First-principles data

formula & system & functional & remark & ΔE$_{rem}$ (minimum over sites found, any ligands supplied by the surface) [eV] \\
\hline
initially bare Si(111), with adatoms and rest atoms (2×2), after adsorbing 11.7 Cl per nm² & removal of one surface atom as SiCl4(g), 1.53 nm² cell & RPBE//r2SCAN+rVV10 & not checked against measurements; a rebuilt layer, which a real surface needn't reach; an upper bound & -0.79 \\
Ge(111):H (one H atop each top-layer Ge atom) at an added H coverage of 6.4 per nm² & removal of one surface atom as GeH3(g), lateral cell area of 1.25 nm² & RPBE//r2SCAN+rVV10 & not checked against measurements; a rebuilt layer, which a real surface needn't reach; an upper bound & 2.25 \\